DFT results

When an O atom (bonded to 1 In, 1 Ga and 2 Zn at 2.00 to 2.15 Å) in InGaZnO4 in a low-density amorphous state at 5.53 g/cm³ (pristine, quenched model 5) is calculated with HSE06 on r²SCAN geometries (remark: such values missed their lab check; a learned potential made the glass), the ¹⁷O quadrupole coupling C_Q (eQV_zz/h) is 2.63 MHz.